{"compound": "Ba3Zn2Sn3Pb", "space_group": "Cm", "method": "HSE", "calculated Eg [eV]": 0.00}
{"compound": "ordered Cd0.2Zn0.8Te", "space_group": "I-4", "system": "(1 0 0)-oriented surface, t_film = 14.6 Å", "method": "r²SCAN", "calculated Eg [eV]": 1.63}